First-principles data

Within rVV10, 2H-WSe2 (+4.5% biaxial strain in the (0001) plane, other dimensions held) is found to have an energy relative to the unstrained cell of 51.99 meV/atom and a mean in-plane stress, positive in tension of 7.909 GPa.
BaMg2SeS2 (Immm) (+1.5% uniaxial strain along [001]) was studied in DFT (r2SCAN), where its energy relative to the unstrained cell equals 1.405 meV/atom and its uniaxial stress, positive in tension equals 1.225 GPa.
Within Stillinger-Weber (force field), Cd2Zn3S2Se3 (R3m) (+1% biaxial strain in the (11-20) plane) is found to have an energy relative to the unstrained cell of 1.830 meV/atom and a mean in-plane stress, positive in tension of 1.250 GPa.
Within vdW-DF-C09, NaLuPo2 (R-3m) (+0.8% uniaxial strain along [11-20]) is found to have an energy relative to the unstrained cell of 0.368 meV/atom and a uniaxial stress, positive in tension of 0.420 GPa.
Within vdW-DF-cx, Hf2CN4 (P-3m1) (+1% uniaxial strain along [0001]) is found to have an energy relative to the unstrained cell of 1.013 meV/atom and a uniaxial stress, positive in tension of 2.725 GPa.
Within DFT (r2SCAN), LiCaRuGa3 (R3m) (+1.5% biaxial strain in the (0001) plane, other dimensions held) (remark: doubtful: two programs disagree under PBEsol) is found to have an energy relative to the unstrained cell of 4.309 meV/atom.
Cu2SnTe3 (Imm2) (+1% biaxial strain in the (010) plane) was studied in HSE12s, where its energy relative to the unstrained cell equals 1.686 meV/atom and its mean in-plane stress, positive in tension equals 0.910 GPa.
Within MACE-MPA-0+D3(BJ) (machine-learned potential), ScInS2 (R-3m) (-1.5% biaxial strain in the (0001) plane, other dimensions held) is found to have an energy relative to the unstrained cell of 3.803 meV/atom and a mean in-plane stress, positive in tension of -1.977 GPa.
Within optB88-vdW, ordered Cd0.75Hg0.25S0.5Se0.5 (R3m) (+1% biaxial strain in the (10-10) plane) is found to have an energy relative to the unstrained cell of 1.185 meV/atom and a mean in-plane stress, positive in tension of 0.633 GPa.
ordered Cd0.6Hg0.4Se (R3m) (+1% biaxial strain in the (10-10) plane) was studied in PBEsol+D3(BJ), where its energy relative to the unstrained cell equals 1.121 meV/atom and its mean in-plane stress, positive in tension equals 0.613 GPa.
Within CHGNet 0.3.0 (machine-learned potential), YNbO4 (P2/c) (-2.4% uniaxial strain along [100]) is found to have an energy relative to the unstrained cell of 4.289 meV/atom and a uniaxial stress, positive in tension of -4.355 GPa.
Within DFT (r2SCAN), In2S3 (R-3c) (-1% biaxial strain in the (11-20) plane) is found to have an energy relative to the unstrained cell of 1.658 meV/atom and a mean in-plane stress, positive in tension of -1.216 GPa.
Within MACE-MPA-0 (machine-learned potential), ZrNbSn (I4/mmm) (+2% biaxial strain in the (110) plane) is found to have an energy relative to the unstrained cell of 17.09 meV/atom and a mean in-plane stress, positive in tension of 6.117 GPa.
Within SCAN+rVV10, LiSi2P3 (Imm2) (+2.25% shear strain between [001] and [100]) is found to have an energy relative to the unstrained cell of 1.660 meV/atom and a shear stress of 1.027 GPa.
Within MACE-MPA-0 (machine-learned potential), MgLa3Y2 (P4/mmm) (+0.75% uniaxial strain along [110]) is found to have an energy relative to the unstrained cell of 0.179 meV/atom and a uniaxial stress, positive in tension of 0.227 GPa.
Within rigid-ion Morse (force field), ordered Sn0.5Si0.5O2 (Cmmm) (+2% uniaxial strain along [001], other dimensions held) is found to have an energy relative to the unstrained cell of 5.379 meV/atom and a uniaxial stress, positive in tension of 8.325 GPa.
Within rVV10, Hf2SnS4Se2 (P-3m1) (+5.4% shear strain between [0001] and [1-100]) is found to have an energy relative to the unstrained cell of 1.433 meV/atom and a shear stress of 0.321 GPa.
Within r2SCAN+D3(BJ)-ATM, AlPO4 (P21) (+1.2% biaxial strain in the (001) plane) is found to have an energy relative to the unstrained cell of 0.425 meV/atom and a mean in-plane stress, positive in tension of 0.414 GPa.
Within GFN1-xTB (tight binding), GeSi5 (Imm2) (-2.25% uniaxial strain along [010]) is found to have an energy relative to the unstrained cell of 4.373 meV/atom and a uniaxial stress, positive in tension of -2.816 GPa.
Cs2ThBr5I (I4mm) (-0.8% uniaxial strain along [100]) was studied in DFT (r2SCAN), where its energy relative to the unstrained cell equals 0.118 meV/atom and its uniaxial stress, positive in tension equals -0.115 GPa.
Within DFT-PBEsol, CuSi2P3 (Imm2) (-3% biaxial strain in the (100) plane) is found to have an energy relative to the unstrained cell of 21.33 meV/atom and a mean in-plane stress, positive in tension of -6.404 GPa.
Within PET-OMAD-S (machine-learned potential), ordered Sc0.5In0.25Al0.25N (R3m) (+2.25% biaxial strain in the (0001) plane) is found to have an energy relative to the unstrained cell of 14.87 meV/atom and a mean in-plane stress, positive in tension of 9.633 GPa.
Within rVV10, Ga3Al3TeSe2S3 (P31m) (+2% biaxial strain in the (0001) plane, other dimensions held) is found to have an energy relative to the unstrained cell of 6.905 meV/atom and a mean in-plane stress, positive in tension of 2.114 GPa.
pyrochlore Ca2Ta2O7 (-4.5% uniaxial strain along [111], other dimensions held) was studied in DFT (r2SCAN), where its energy relative to the unstrained cell equals 27.62 meV/atom and its uniaxial stress, positive in tension equals -15.60 GPa.
SnSi2 (P3m1) (+3.6% biaxial strain in the (0001) plane) was studied in N12, where its energy relative to the unstrained cell equals 29.34 meV/atom and its mean in-plane stress, positive in tension equals 5.120 GPa.
ordered SnS0.25Se0.25Te0.5 (R3m) (+1.2% biaxial strain in the (11-20) plane) was studied in DFT (r2SCAN), where its energy relative to the unstrained cell equals 1.617 meV/atom and its mean in-plane stress, positive in tension equals 0.709 GPa.
Within BEEF-vdW, K2NiF4-type Ca2SiO4 (+1% biaxial strain in the (100) plane) is found to have an energy relative to the unstrained cell of 1.682 meV/atom and a mean in-plane stress, positive in tension of 2.728 GPa.
TlAsF6 (R-3) (+3% biaxial strain in the (11-20) plane) was studied in DFT (r2SCAN), where its energy relative to the unstrained cell equals 2.973 meV/atom and its mean in-plane stress, positive in tension equals 0.955 GPa.
Mg2H2O3 (P-3m1) (-3% uniaxial strain along [11-20], other dimensions held) was studied in r2SCAN+D3(BJ)-ATM, where its energy relative to the unstrained cell equals 5.616 meV/atom and its uniaxial stress, positive in tension equals -7.398 GPa.
Within MACE-MPA-0 (machine-learned potential), Al4NSb3 (I-42m) (+4.5% uniaxial strain along [110]) is found to have an energy relative to the unstrained cell of 10.18 meV/atom and a uniaxial stress, positive in tension of 3.063 GPa.
Within hybrid DFT (HSE06), AlB4N4P (R3m) (+3.6% shear strain between [11-20] and [1-100]) is found to have an energy relative to the unstrained cell of 6.351 meV/atom and a shear stress of 7.080 GPa.
AlB2N3 (P3m1) (+2% biaxial strain in the (11-20) plane, other dimensions held) was studied in DFT-PBEsol, where its energy relative to the unstrained cell equals 13.24 meV/atom and its mean in-plane stress, positive in tension equals 13.87 GPa.